DFT results

Rb2SbSeCl5 [I4mm] by TPSSh -> theoretical E_g (direct) 1.090 eV
monoclinic Ca4SeSr2Te5 [C2/m] by DFT-PBEsol -> theoretical E_g (direct) 2.100 eV
monoclinic GeHfN2O [Cc], -1.5% isotropic strain within the (001) plane by DFT-PBEsol -> theoretical E_g (direct) 3.442 eV
orthorhombic CdGeNa2S4 [Pmn2_1] by DFT-r2SCAN -> theoretical E_g (direct) 2.243 eV